{"formula": "NiZr2Se4", "sg": "C2/m, #12", "xc": "r2SCAN", "resistivity times mean free path along worst axis [×10⁻¹⁶ Ω m²]": 138}
{"formula": "Sr8AuBi5", "sg": "I-4", "xc": "r2SCAN+rVV10", "elastic constant (C16) [GPa]": 0.4}
{"formula": "PtC10N2H8Cl4", "sg": "P-1", "xc": "r2SCAN+rVV10", "theoretical least direct gap with spin-orbit coupling [eV]": 2.43}
{"formula": "LaFe2GeP", "sg": "I4mm, #107", "xc": "r2SCAN", "states at the Fermi level per eV per atom of its element (La 5d)": 0.23, "states at the Fermi level per eV per atom of its element (La 4f)": 0.054, "states at the Fermi level per eV per atom of its element (Fe 3d)": 0.46, "states at the Fermi level per eV per atom of its element (Ge 4s)": 0.016, "states at the Fermi level per eV per atom of its element (Ge 4p)": 0.12, "states at the Fermi level per eV per atom of its element (P 3p)": 0.079}
{"formula": "La4NiO8", "sg": "Cmmm", "xc": "r2SCAN+U", "hole mass (along a) [m_e]": 3.1, "hole mass (along c) [m_e]": 6.7, "hole mass (along b) [m_e]": 7.5}
{"formula": "Li3Er2ScSe6", "sg": "C2/m, #12", "xc": "r2SCAN", "formation energy [eV/atom]": -1.91}
{"formula": "KSbP2S6", "sg": "P21, #4", "xc": "r2SCAN", "electron mass (along b) [m_e]": 1.5, "electron mass (at 15° from the normal to the bc plane) [m_e]": 9.2, "electron mass (at 15° from c) [m_e]": 17}
{"formula": "YBi2TaO7", "sg": "Imma, #74", "xc": "HSE06", "theoretical least direct gap [eV]": 3.52, "theoretical band gap with spin-orbit coupling [eV]": 2.74, "theoretical least direct gap with spin-orbit coupling [eV]": 2.90}
{"formula": "La4GeSe2S", "sg": "Imma, #74", "xc": "r2SCAN+rVV10", "nearest neighbours (La–Ge) [Å]": 2.99, "nearest neighbours (La–S) [Å]": 3.00, "nearest neighbours (La–Se) [Å]": 3.08}
{"formula": "La12Co5Ga", "sg": "C2/m", "xc": "r2SCAN", "volume [Å³/atom]": 27.6}
{"formula": "Tl3As2F9", "sg": "P-3m1, #164", "xc": "r2SCAN shifted to the HSE06 gap", "refractive index at 589 nm (across c)": 1.81, "refractive index at 589 nm (along c)": 1.78}
{"formula": "MnCo4Ga5", "sg": "P4/mmm, #123", "xc": "r2SCAN", "plasma frequency [eV]": 3.92, "rms Fermi velocity [×10⁵ m/s]": 4.46, "resistivity times mean free path [×10⁻¹⁶ Ω m²]": 15.1, "lowest plasma frequency [eV]": 2.37, "highest plasma frequency [eV]": 4.50, "resistivity times mean free path along best axis [×10⁻¹⁶ Ω m²]": 11.4}